Compound, Symmetry, Theory, Conduction-band effective mass [m_0]
rhombohedral ZrRbCs2Cl6, R-3m, r2SCAN+rVV10, 2.60